According to r2SCAN+rVV10, the reaction Br(g) → Br(surface) on Br-adsorbed Au(100) (θ = 0.7 Br/nm², initially adsorbate-free surface) (1.34 nm² surface cell) (remark: this method missed its lab check) has a mean differential reaction energy over the range from zero to this coverage of -2.71 eV.
At the transition-state theory on ωB97M-V//r2SCAN+rVV10 level, the reaction O-H* + HfCp2Me2 → O-Hf(C5H5)2Me* + CH4 (HfCp2Me2 = bis(cyclopentadienyl)dimethylhafnium) on OH-terminated amorphous TiO2 (4.1 OH nm⁻²) (lateral cell area 1.46 nm², under 10 Pa of gas) (remark: r2SCAN+rVV10 missed its lab check on sticking probabilities; one patch of a glass that a learned potential made) shows a lg(r_net / s⁻¹) per site, competing pathways excluded, T = 150 °C of 4.1, a lg(r_net / s⁻¹) per site, competing pathways excluded, T = 250 °C of 3.9, a lg(r_net / s⁻¹) per site, competing pathways excluded, T = 350 °C of 3.2 and a lg(r_net / s⁻¹) per site, competing pathways excluded, T = 450 °C of 2.5.
According to RPBE on rescaled rev-vdW-DF2 geometries, In in place of one Mo atom in the top plane of the stepped Mo(321) surface (remark: the same calculation in rev-vdW-DF2 missed its lab check on pure metals) has an energy change on replacing one molybdenum atom with indium drawn from gaseous InH3 less 3/2 H2, the removed atom going to solid molybdenum of -2.95 eV and an E_segr from a like site at 4.0 Å depth to this site (negative if exothermic) of -2.37 eV.
At the LDA level, polar orthorhombic (Pca21) Hf0.5Zr0.5O2 with Dy on 6.25% of the cation sites and compensating vacancies on 1.56% of the O sites (stress-free, one quasi-random Hf15Zr15Dy2O63 cell, uniform polarization reversal with the polar and spacer layers swapping roles) (remark: the same calculation in r2SCAN+rVV10 missed its lab check; real films switch at far lower fields) shows a homogeneous-switching coercive field from the path's steepest slope, forward of 9.5 MV/cm and an intrinsic Ec from the steepest slope of the path (backward) of 7.8 MV/cm.
According to DD-RSH-CAM, interstitial arsenic in zincblende boron monophosphide (remark: a lower state may be missing; not converged with the cell's size; this method missed its lab check on levels) has a 0–0 transition energy for hole capture starting from charge state -1 of 1.22 eV, a lattice relaxation energy for hole capture by the -1 charge state of 0.21 eV, a mean phonon energy Eph for capture of a hole by the -1 charge state of 52 meV, a lower-bound estimate of the Huang–Rhys parameter S for hole trapping in charge state -1 of 4.0, a classical nonradiative hole-trapping barrier (defect charge -1 before capture) of 1.20 eV and a free-to-bound emission peak (radiative hole capture, initial q = -1) of 1.01 eV.
At the harmonic transition-state theory on rev-vdW-DF2 level, SiH2Cl2(a) → SiH2Cl(a) + Cl(a) on Si-terminated C54-TiSi2(111) with 8.8 atoms/nm² of predeposited Si (surface cell area 1.36 nm²) (remark: this method missed its lab check on clean surfaces' barriers) shows a log₁₀ of the forward rate constant kf (s⁻¹) at 200 °C of 3.6, a log₁₀ of the forward rate constant kf (s⁻¹) at 300 °C of 5.1, a log₁₀ of the forward rate constant kf (s⁻¹) at 400 °C of 6.1, a log10 of the reverse rate coefficient in s⁻¹ per surface site at 300 °C, for unit coverages of the reacting species of 1.6 and a log10 of the reaction probability per incident gas molecule at 300 °C of -7.7.
According to ωB97M-V//ωB97X-D3(BJ), the formation of the HfF2⁺/H⁻ ion pair in electron collisions with free HfHF2 molecules (remark: not checked against measurements) has an Eth (thermochemical, 0 K) of 9.91 eV.
At the r2SCAN-D4/SMD//B3LYP-D4 level, the cleavage of the Ga–O bond by aqueous H2PO4⁻ in the Ga(OH)2(H2O)-OGa(OH)2(H2O) cluster model of Ga2O3 (3 additional explicit water molecules, 1 M etchant, pathway in which the metal first binds the incoming group) (remark: this method missed its lab check; includes the metal's uptake of water; the metal may hold too few waters; forms with a further bridge, which can be much lower, were left out) shows a complexation free energy at 25 °C (reactant complex minus separated reactants) of -34.1 kJ mol⁻¹, a G_rel of the 1st TS (forming Ga–O bond, 25 °C, zero at separated reactants) of -6.1 kJ mol⁻¹, a Gibbs free energy of the intermediate (bond intact, new non-water ligand on the metal) relative to the separated reactants at 25 °C of -48.6 kJ mol⁻¹, a ΔG of TS2 vs. separated reactants (Ga–O cleavage, 25 °C) of -28.3 kJ mol⁻¹ and a G_rel of the product complex (25 °C, reference: infinitely separated reactants) of -32.5 kJ mol⁻¹.
According to r2SCAN+rVV10, NEt3 adsorbed on amorphous SiO2 with 2.1 OSiMe3 and 2.1 OH per nm² (coverage 0.69 × 10¹⁴ cm⁻², molecular state) (remark: not checked against measurements; one small patch, and a learned potential made the glass; the surface is metastable, as it has a lower form) has an electronic adsorption energy ΔE_ads, exothermic negative of -0.57 eV.
At the RPBE on rescaled rev-vdW-DF2 geometries level, P in place of one Al atom 2.1 Å below the Al/Ni-terminated NiAl(110) surface (remark: the same calculation in rev-vdW-DF2 missed its lab check on pure metals) shows an energy change on replacing one aluminum atom with phosphorus drawn from gaseous PH3 less 3/2 H2, the removed atom going to solid aluminum of 1.02 eV and an E_segr from a like site at 4.2 Å depth to this site (negative if exothermic) of -0.31 eV.
According to r2SCAN+rVV10, TiO2 (rutile) ((110) film strained 25% of the way to the lattice of RhO2, space group Ima2, the ideal rutile cell's axes a ≤ b) (remark: this method missed its lab check; its symmetry isn't settled; r2SCAN+rVV10 missed a lab check of how strain shifts anatase's soft mode; undoped rutile TiO2 comes out much too soft) has a soft-mode frequency along the a axis of 94 cm⁻¹, a b-axis soft-mode frequency of 94 cm⁻¹, a soft-mode frequency ωs in the c direction of 65 cm⁻¹, a relative contribution of the soft mode to the lattice dielectric constant along a of 0.58, a fractional soft-mode contribution to ε_ion along b of 0.58 and a relative contribution of the soft mode to the lattice dielectric constant along c of 0.39.
According to LC-ωPBE-D3(BJ)/SMD//B3LYP-D4, the aqueous cleavage of the Si-Sb bond of SiH2(OH)-SbH2 (a cluster model of antimony-doped silicon) by F⁻ (3 additional explicit H₂O, etchant at 1 mol L⁻¹, associative reaction path) (remark: this method missed its lab check) has a G_rel of the product complex (25 °C, reference: infinitely separated reactants) of -24.8 kJ mol⁻¹.
According to PBE0-D3(BJ), gaseous TaCl5(PH3) has a total dipole moment of 3.81 D, a HOMO energy, E_HOMO of -8.54 eV, a theoretical HOMO–LUMO gap of 5.24 eV, an E_ZPVE of 88.7 kJ mol⁻¹, a standard absolute molar entropy, 298 K of 463 J/(mol K) and a strongest IR band position (harmonic) of 356 cm⁻¹.
At the r2SCAN level, an O atom (bonded to 2 In and 1 Ga; 3.05 Å from the defect) at interstitial H (charge -1; as H on metal; nearest metals In at 1.7 Å, Zn at 2.3 Å, Ga at 3.0 Å, In at 3.4 Å and In at 3.4 Å) in amorphous In-Ga-Zn-O (In:Ga:Zn = 2:1:1) (remark: such values missed their lab check; a learned potential made the glass; usually not the lowest form at this charge) shows a nuclear quadrupole coupling constant C_Q of ¹⁷O of 4.50 MHz and an EFG asymmetry parameter η of 0.34.
At the PBEsol level, Rh on Si's site paired with one Si vacancy in RhSi in Pnma (remark: the same calculation in r2SCAN missed its lab check on diffusion in compounds) shows an effective E_f of the defect in stoichiometric material at 300 °C of 4.76 eV.
At the HSE06 on r2SCAN+rVV10 geometries level, monoclinic (P21/c) ZrO2 with La on 12.5% of the cation sites, Si on 6.25% of the cation sites and compensating vacancies on 3.12% of the O sites (stress-free, one quasi-random Zr26La4Si2O62 cell) (remark: not checked against measurements; the polar phase is strongly distorted) shows a total energy relative to the ferroelectric orthorhombic phase (Pca21) of -3.4 meV per formula unit.
According to r2SCAN-D4//PBE0-D3(BJ), the gas-phase reaction Al(N(CH3)2)2(CH3O) → Al(N(CH3)2)2 + CH3O (remark: not checked against measurements) has a reaction enthalpy ΔrH at T = 298 K of 444.7 kJ mol⁻¹.
According to HSE06 on r2SCAN geometries, an O atom (bonded to 3 In; 3.26 Å from the defect) at an O vacancy holding one H (charge +1; as H on metal; the missing O was bonded to 3 In and 1 Zn; nearest metals In at 2.0 Å, In at 2.2 Å, Zn at 2.3 Å, In at 2.4 Å and Zn at 3.2 Å) in amorphous In-Ga-Zn-O (In:Ga:Zn = 4:1:1) (remark: such values missed their lab check; a learned potential made the glass) has a nuclear quadrupole coupling constant C_Q of ¹⁷O of 6.49 MHz.
At the HISS level, oxygen interstitial defect in a-In-Zn-O, In/Zn = 2/1 (site that at defect charge 0 hosts a peroxo group, with two O–In bonds of 2.17 and 2.18 Å from one O and two of 2.14 and 2.26 Å from the other) (remark: a learned potential made the glass; not checked against measurements, and a related check on crystals missed; a single hole may be bound too weakly; one site in one model) shows a transition level ε(-/0) measured down from the CBM of 0.50 eV, a transition level ε(2-/-) measured down from the CBM of 1.61 eV, a transition level ε(-/0) measured from the VBM of 2.36 eV and a transition level ε(2-/-) measured from the VBM of 1.25 eV.
According to HSE06, a vacancy on the oxygen sublattice in sinoite (disilicon dinitride oxide) (charge -1, spin 1/2, about C1 symmetry, nucleus: Si with 3 N at 1.79 to 1.84 Å and 1 Si at 2.38 Å, with the most spin) (remark: the isotropic part lacks core polarization) has a ²⁹Si HFC Axx (principal value of smallest magnitude) of -24.2 MHz, a ²⁹Si principal hyperfine coupling constant (intermediate in magnitude) of 33.1 MHz and a largest-magnitude principal component of A(²⁹Si) of 35.8 MHz.
According to HSE06//r2SCAN+rVV10, the removal of one surface atom as GaCl3(g) on initially bare GaN(10-10), after adsorbing 3.0 HCl per nm² (0.99 nm² cell) (remark: not checked against measurements; an upper bound) has a removal energy of the most easily removed site found, with surface species providing any ligands of 6.05 eV.
At the harmonic transition-state theory on rev-vdW-DF2 level, the reaction Ti(CH3CH(CH3)O)2N* + H* → Ti(CH3CH(CH3)O)N* + CH3CH(CH3)OH* on N/Ti-terminated TiN(100) (remark: this method missed its lab check on barriers; the saddle is only one stage's, and another may be higher; a lower minimum than the products' lies just after the saddle; DFT didn't follow the whole path) shows a log10 of the reverse rate coefficient in s⁻¹ per surface site at 300 °C, for unit coverages of the reacting species of 10.8.
At the RPBE//rev-vdW-DF2 level, CH3NH/Cu(111) (remark: the same calculation in rev-vdW-DF2 missed its lab check) shows a ΔEf (vs. CH4(g), NH3(g), H2(g)) of 1.83 eV.
At the rev-vdW-DF2 level, the reaction H2* → 2 H* on Ni-terminated δ-Ni2Si(100) (axes b < a < c) (remark: not checked against measurements) shows an energy change of the surface reaction, each species adsorbed on its own of 0.04 eV.
According to PBEsol + Boltzmann transport with a constant relaxation time, hexagonal Cu4Hf3Ge2 in P-62m (r2SCAN-relaxed structure) (remark: the same calculation in r2SCAN missed its lab check on Hall coefficients for a constant mean free path) has an ordinary Hall effect (OHE) coefficient in a weak a-axis magnetic field at 295 K (negative for electrons) of -3.97 ×10⁻¹⁰ m³/C, a RH (ordinary, B → 0, B ∥ c, T = 295 K, negative if electron-like) of 0.807 ×10⁻¹⁰ m³/C and an ordinary Hall effect (OHE) coefficient averaged over orientations at 295 K (weak field, negative for electrons) of -2.38 ×10⁻¹⁰ m³/C.
According to r2SCAN + defect scattering theory, rhenium incorporated on the silicon sublattice in cubic cobalt disilicide (CoSi2) in Fm-3m (remark: not checked against measurements) has a residual resistivity increase per at.% of defects, dilute limit of 16.3 μΩ cm per at.%.
At the one-shot HSE06 on r2SCAN+rVV10 orbitals and geometries level, a polar o-phase (Pca21) HfO2 (001) film with 6 layers of metal ions and vacuum on both sides (polar axis c, 1×2 cell, with 2 × (OH⁻ added on the positive face and H⁺ added on the negative face), doped with 1 Al for Hf and 1 F for O per 52 Å² cell, dopants in the outermost cation layer at the polarization's positive face) (remark: not checked against measurements) shows a solution energy (taking up corundum and HF and giving off monoclinic HfO2 and H2O) of -1.159 eV per Al.
At the r2SCAN+rVV10//rev-vdW-DF2 level, cyclo[CH2CH2CH2CH2CH2] adsorbed on Si-terminated hexagonal MoSi2(10-11) (remark: the same calculation in rev-vdW-DF2 missed its lab check on binding energies) shows a Gibbs adsorption energy within the harmonic approximation at 200 °C and 10 Pa of 0.72 eV, a Gibbs adsorption energy within the harmonic approximation at 300 °C and 10 Pa of 0.95 eV and a Gibbs adsorption energy within the harmonic approximation at 400 °C and 10 Pa of 1.18 eV.
At the r2SCAN molecular dynamics level, the Mg primary knock-on atom (PKA) in cubic magnesium monoxide (MgO) in Fm-3m (primary knock-on atom with 6 bonds to oxygen, 0 K simulation cell of 184 atoms, launched roughly 3° off [211] and 37° from head-on toward a bonded neighbor, launch line passing 1.1 Å from the oxygen atom 3.5 Å ahead) (remark: this method missed its lab check in oxides; from the kinematics of one head-on collision with a free atom) shows a threshold H ion energy for any lasting displacement damage of 352 eV, a threshold He ion energy for any lasting displacement damage of 111 eV, a threshold B ion energy for any lasting displacement damage of 63.1 eV, a threshold F ion energy for any lasting displacement damage of 54.6 eV, a threshold Ar ion energy for any lasting displacement damage of 57.2 eV and a threshold As ion energy for any lasting displacement damage of 72.7 eV.
According to optB88-vdW//PBE0-D3(BJ), the gas-phase reaction CH3CCC(CH3)O → CH3CCCO + CH3 has a reaction enthalpy ΔrH at T = 298 K of 314.4 kJ mol⁻¹.
According to CCSD(T)//ωB97X-D3(BJ), the gas-phase electron–CrOBr3 collision process yielding the CrBr3⁺ fragment ion, a neutral O atom and 2 free electrons (remark: not checked against measurements; some of this molecule's thresholds have a large triples correction; a ground state's spin is unsure) has an Eth (thermochemical, 0 K) of 14.14 eV.
At the RPBE level, the (114)[1-10] symmetric tilt grain boundary in θ-CuAl2 (remark: not checked against measurements) shows a work of separation (W_sep) of 1.84 J m⁻².